Calculated properties

Formula & Symmetry & Functional & Result \\
\hline
Ag₂MnSnS₄ & Pmn2₁ & r²SCAN & pressure coefficient of the band gap dE_g/dP 16.0 meV/GPa; calculated derivative of the band gap with respect to ln V -0.89 eV; calculated volume deformation potential of the minimum direct band gap -0.89 eV; d ln M/d ln V 0.07; bulk modulus (K) 55.8 GPa \\
Ca₂Ag₃Au₄ & Fmmm & r²SCAN & plasma frequency 4.66 eV; √⟨v_F²⟩ 7.26 ×10⁵ m/s; ρ0 × λ 17.6 ×10⁻¹⁶ Ω m²; smallest intraband plasma frequency 4.43 eV; max. plasma freq. 4.93 eV; resistivity scaling figure of merit ρλ for the best axis 16.1 ×10⁻¹⁶ Ω m² \\
K₂Li₃I₅ & C2/m & r2SCAN+rVV10 & electron effective mass in a direction tilted 14 degrees from the a axis 0.32 m_e; electron effective mass me* along the b direction 0.33 m_e; effective electron mass at 14° to the ab-plane normal 0.34 m_e \\
Rb₄Fe₂O₅ & C2/c & r2SCAN + spin-orbit coupling & MAE per unit volume 0.061 MJ/m³; magnetic anisotropy energy (MAE) 0.042 meV per magnetic atom \\
CsLiMnCl₄ & P2₁/m & r2SCAN+U+rVV10 shifted to the HSE06 gap & refractive index nb at 589 nm 1.68; refractive index (589 nm, 18° from c) 1.68; refractive index at 589 nm in a direction 33° from the a axis 1.71 \\
Mo2Ru6B & Fm-3m & r²SCAN & molybdenum 4d density of states at the Fermi energy per eV per molybdenum atom 0.50; ruthenium 4d density of states at the Fermi energy per eV per ruthenium atom 0.52; boron 2p density of states at the Fermi energy per eV per boron atom 0.076 \\
Ba3Ca2Mg7 & R-3m & r²SCAN & unscreened Drude plasma energy 2.65 eV; minimum principal-axis bare plasma energy ħω_p,min 2.50 eV; position of the lowest plasmon resonance 8.79 eV; LSPR quality factor −ε′/ε″ (λ = 633 nm) 0.76; percentage of solar radiation absorbed by an opaque slab 32 %; T_vis of a 10 nm film 41 % \\
RbPuI4 & C2/m & r2SCAN+rVV10 shifted to the HSE06 gap & refractive index at 589 nm in a direction 23° from the a axis 1.86; refractive index nb at 589 nm 1.93; refractive index (589 nm, 38° from c) 1.94 \\
Fe₂PdPt & P4/mmm & r²SCAN & density of states at the Fermi level with spin-orbit coupling 0.63 per eV per atom \\
TaIrCu & Imm2 & r²SCAN & imaginary part of the dielectric constant due to interband transitions at 3 eV 21; imaginary part of the dielectric constant due to interband transitions at 5 eV 15 \\
SrLaAuTe2Se & Cmcm & r2SCAN+rVV10 shifted to the HSE06 gap & real part of the refractive index for E ∥ a at 589 nm 3.50; refractive index nb at 589 nm 3.54; index of refraction along c at a wavelength of 589 nm 3.40 \\
Mn₃Ir₄Ga & Pmmm & r²SCAN & d ln M/d ln V 0.37; bulk modulus (K) 234 GPa \\
Ta₃InC & Cmcm & r²SCAN & unscreened Drude plasma energy 3.33 eV; minimum principal-axis bare plasma energy ħω_p,min 3.13 eV; position of the lowest plasmon resonance 19.84 eV; percentage of solar radiation absorbed by an opaque slab 46 %; T_vis of a 10 nm film 24 %; width of the photon-energy range with hyperbolic dispersion 0.00 eV \\
Ti₂Cu₄Zn & Immm & r²SCAN & Zn NQCC (absolute value) 11.8 MHz; highest Zn NQR frequency 3.22 MHz \\
La₂Re₃B₇ & Pcca & r²SCAN & mean atoms-in-molecules (AIM) charge on La 1.53 e; mean atoms-in-molecules (AIM) charge on Re 0.23 e; mean atoms-in-molecules (AIM) charge on B -0.54 e \\
La8CoNi2Ir & P2/m & r²SCAN & ratio of absorption cross-section to particle volume for a small sphere suspended in water at wavelengths of 400 to 700 nm 17 μm²/μm³; ratio of absorption cross-section to particle volume for a small sphere suspended in water at wavelengths of 700 to 1350 nm 5.4 μm²/μm³ \\